First-principles data

InSbSe4 (space group C2/m) | GGA-PBEsol | density of states within about 0.2 eV of the Fermi level 0.462 states/eV per atom
B2 AlIr (space group Pm-3m), +3% uniaxial strain along [110], other dimensions held | HSE (remark: doubtful) | density of states within about 0.2 eV of the Fermi level 0.172 states/eV per atom | mean Fermi velocity 6.219 10⁵ m/s
KSbI4 (space group C2/m) | DFT-LDA (remark: doubtful) | electron effective mass 0.62 m_e
Li2Ba2AsBi (space group P-6m2) | GGA-PBEsol | electron effective mass 0.34 m_e